DFT results

Al3Cu (Cmmm, orthorhombic) by MACE-MPA-0 (machine-learned potential) → shear modulus (VRH average) 28.70 GPa, Young's modulus E in the Hill approximation 78.15 GPa, polycrystalline Poisson's ratio ν (Hill average) 0.361, polycrystalline longitudinal sound velocity 5.752 km s⁻¹, polycrystalline transverse sound velocity 2.680 km s⁻¹, θ_D^el 364.2 K
Li6NBr3 (Fm-3m, cubic) by PBE+D4 → E_f -1.18 eV/atom
tetragonal lanthanum oxide chloride, +4.5% biaxial strain parallel to (100) by HSE06@PBE → calculated bandgap energy 6.63 eV
VOF (vanadium(III) oxyfluoride) (R-3m, rhombohedral) by PBEsol → net spin moment 0.67 μB/atom
Al5GaN6 (P31m, trigonal), +2% biaxial strain parallel to (11-20) by HSE06@PBE → calculated bandgap energy 4.65 eV
Ni3B2MnO8 (Pmc21, orthorhombic) by PBE+U → cell volume per atom 9.6 Å^3/atom
AuPO2 (R-3m, rhombohedral) by PBE (remark: doubtful) → near-Fermi-level density of states (DOS, window half-width ≈ 0.2 eV) 0.087 states/eV per atom
SnMgO2 (P4mm, tetragonal), under 6 GPa by r2SCAN+D3(BJ) → directionally averaged hole effective mass (harmonic mean) 0.782 mₑ